Calculated properties

DFT-r2SCAN run on amorphous-phase InGaZnO₄, Ga atom (bonded to 4 O; 2.42 Å from the defect) at interstitial H (charge -1; as a hydroxyl; nearest metals Zn at 2.1 Å, Ga at 2.4 Å, In at 2.5 Å, Zn at 2.6 Å and Zn at 2.7 Å) (remark: such values missed their lab check; a learned potential made the glass; metals trap two of the electrons, and in HSE06 such forms are almost never as stable as charge +1; includes a lasting rearrangement of the glass) finished: C_Q(⁷¹Ga) = 12.0 MHz, electric field gradient asymmetry parameter = 0.44